Calculated properties

According to r²SCAN+rVV10, tetragonal NbPd3(101) grown on monoclinic nickel tungstate (120) (remark: this method failed a lab check: work of separation) has a work of separation of 2.29 J/m². According to r²SCAN+rVV10 with HSE06 band edges, F-43m BAs(111)B on P63/mmc MoTe2(0001) has a valence offset (film less substrate) of 0.06 eV and a conduction offset (film less substrate) of 0.61 eV.